Simulation summary

AsCu<sub>3</sub>Se<sub>4</sub> [I-42m, tetragonal], Cr incorporated on the As sublattice, 1-in-4 replacement; r²SCAN+rVV10 (remark: doubtful: it includes the strain energy of another functional's geometry); energy of substitution: -1.06 eV
hP16-tungsten triboride, neutral N interstitial, supercell size: 48 atoms, chemical potential limit: B-rich; OFR2 (remark: doubtful: it includes the strain energy of another functional's geometry); defect formation enthalpy ΔH<sub>f</sub>: 4.03 eV